With r2SCAN, we obtain for ScHf$_{2}$P (space group Cmcm) a formation energy of -0.83 eV per atom.
With r2SCAN, we obtain for Ag$_{3}$ZnF$_{6}$ (space group P2$_{1}$/c) a K$_{0}$ of 73 GPa.